[a mean-field microkinetic model on optB88-vdW//rev-vdW-DF2 (worse than guessing on published processes)] RuH2(PF3)4/NH3 thermal ALD process for Ru on Ru(0001), doses: 10 Pa for 2 s then 100 Pa for 10 s, with 5 s purges (remark: this model missed its lab check; unlimited, CVD-like growth from an endless supply of gas): net per-cycle Ru growth at 200 °C = 0.31 atoms/nm², net per-cycle Ru growth at 300 °C = 0.40 atoms/nm², net per-cycle Ru growth at 400 °C = 0.32 atoms/nm²